Computed values

tetragonal FeAuZn (001) [P4/nmm], film thickness 9.5 Å / HSE06 hybrid DFT / density of states within about 0.2 eV of the Fermi energy: 0.256 states/eV per atom / spin polarisation in the vicinity of the Fermi level: -22.25 % / highest spin magnetic moment among all atomic sites: 3.095 μ_B
Fe2NiB [Pnma], (100) surface, 7.9 Å film / TASK / density of states within about 0.2 eV of the Fermi energy: 0.632 states/eV per atom / spin polarisation in the vicinity of the Fermi level: -46.11 % / highest spin magnetic moment among all atomic sites: 3.175 μ_B
tetragonal TiNiAg (110) [I4mm], film thickness 8.9 Å / DFT (PBEsol) / density of states within about 0.2 eV of the Fermi energy: 0.582 states/eV per atom
tetragonal BeZnGe2As4 [I-4] / PET-MAD-S 1.6+D3(BJ) (machine-learned potential) / heat of formation: -0.22 eV atom⁻¹
rhombohedral CuAu3InSb [R3m] / r2SCAN meta-GGA / density: 12.78 g/cc / nearest-neighbor distance averaged over all atoms: 2.807 Å / lattice parameter a: 5.583 Å / c-axis length: 12.87 Å / Cu–neighbour distance averaged over the 6 closest atoms: 2.683 Å / Au–neighbour distance averaged over the 6 closest atoms: 2.755 Å
BaCdBiF, (100)-oriented film, ~9 Å thick, indexed on the ordered crystal's axes / HISS / E_vac − E_CBM: 2.17 eV
rhombohedral copper aluminum diselenide (11-20) [R3m], film thickness 5.9 Å / DFT (PBEsol) (remark: doubtful: the gap is so narrow that the bands may be crossed or inverted) / computed band gap: 0.02 eV [experiment: bulk CuAlSe2 (I-42d): band gap 2.6 eV]
tetragonal GdZnAsO (100) [P4/nmm], film thickness 7.9 Å / LDA+U (remark: doubtful: it includes the strain energy of another functional's geometry) / specific surface energy: 1.11 J m⁻²
monoclinic Cd6Zn12Se6AsTe11 [Cm] / r2SCAN meta-GGA / lattice parameter a: 14.38 Å / cell parameter along the b axis: 12.67 Å / c-axis length: 12.31 Å
monoclinic Li2MgCd3Sc2Te8 [C2] / r2SCANh / computed band gap: 2.62 eV
orthorhombic CaSn2Bi2 (001) [Cmcm], film thickness 4.6 Å / DFT (PBEsol) / computed band gap: 0.00 eV
hexagonal copper diselenide (11-20) [P63/mmc], film thickness 9.5 Å / HSE06 hybrid DFT (remark: doubtful: it includes the strain energy of another functional's geometry) / specific surface energy: 0.28 J m⁻²
Ta2NbSiC4 [P3m1], (11-20) surface, 6.6 Å film / DFT (PBEsol) / density of states within about 0.2 eV of the Fermi energy: 0.409 states/eV per atom
tetragonal Mg7InSn2 (100) [I4/mmm], film thickness 7.2 Å / r2SCAN+D3(BJ) / WF: 3.95 eV
trigonal HfZr2Co3 [P-3m1] / DFT (PBEsol) (remark: doubtful) / spin polarisation in the vicinity of the Fermi level: 1.48 %
Ag2AlGaSSe3 [P1] / PET-OMat-S (machine-learned potential) / aggregate shear-wave velocity VS: 1.914 km s⁻¹ / θD from the mean sound velocity: 220.3 K